Formula & Symmetry & Method & Result \\
\hline
Ba4Mn2Nb2O11 & C2/m & r2SCAN+U & maximum on-site magnetic moment 3.94 Bohr magnetons; FM stabilisation energy against the most favourable competing order -33 meV per magnetic atom \\
V$_{2}$BrCl$_{3}$ & R-3m, #166 & r²SCAN & formation energy from the elements -1.6 eV/atom \\
RbNa2VO4 & I-42m & r²SCAN & mean atomic volume 16 Å³/atom \\
TlPb$_{2}$SbTe$_{4}$ & R-3m, #166 & r²SCAN & calculated VBM–CBM gap 0.0 eV \\
RaThBr6 & P42/mcm & HSE & calculated lowest direct bandgap 5.09 eV \\
Mg$_{5}$V$_{3}$O$_{8}$ & C2, #5 & r2SCAN+U & mean atomic volume 10 Å³/atom \\
NiScO$_{3}$ & R3, #146 & r2SCAN+U & formation energy from the elements -2.4 eV/atom \\
Be$_{2}$IrRh & I4/mmm & r²SCAN & G-modulus 125 GPa; elastic modulus 320 GPa \\